{"compound": "BaSrMnWO₆", "space_group": "R-3m, no. 166", "system": "2 + 2 superlattice", "method": "DFT (PBEsol)", "atomic volume [A^3/atom]": 13}
{"compound": "ordered CoGe₀.₅Si₀.₅", "space_group": "P2₁/m, no. 11", "method": "DFT-LDA", "remark": "doubtful: it includes the strain energy of another functional's geometry", "enthalpy of formation [eV/atom]": -0.5}
{"compound": "InGaSSe", "system": "free-standing 2D crystal", "method": "DFT-LDA", "remark": "doubtful: it includes the strain energy of another functional's geometry", "enthalpy of formation [eV/atom]": -0.5}
{"compound": "TiSnSi₂Ge₄", "space_group": "P222₁, no. 17", "system": "2 + 2 superlattice", "method": "PET-MAD-S 1.6 (machine-learned potential)", "enthalpy of formation [eV/atom]": 0.2}
{"compound": "NaLiClI", "space_group": "R3m, no. 160", "method": "r2SCAN+D3(BJ)", "remark": "doubtful: it includes the strain energy of another functional's geometry", "enthalpy of formation [eV/atom]": -1.8}
{"compound": "ordered LiCl₀.₅Br₀.₅", "space_group": "Pmc2₁, no. 26", "method": "DFT (PBEsol)", "atomic volume [A^3/atom]": 22}
{"compound": "Be₂YNbSiGe", "space_group": "P-3m1, no. 164", "system": "2 + 2 superlattice", "method": "r2SCAN meta-GGA", "enthalpy of formation [eV/atom]": -0.6}
{"compound": "Y₂PtAuZn₂", "space_group": "P4mm, no. 99", "system": "1 + 1 superlattice", "method": "DFT (PBE)", "DOS within ~0.4 eV of EF [states/eV per atom]": 0.400}